First-principles data

DFT (r2SCAN) predicts that Cu_Al at the Σ5 (210)[001] STGB of CsCl-type RuAl (most favorable segregation site, 1 solute per 1.19 nm²) has a d_min(Cu-Al) at the Cu solute of 2.40 angstrom, a d_min(Cu-Ru) at the Cu solute of 2.58 angstrom, a Cu solute charge from Bader analysis of -0.22 e, an on-site moment of the Cu solute by Hirshfeld population analysis of 0.00 Bohr magnetons and a V_Voronoi of the Cu solute of 14.4 Å^3.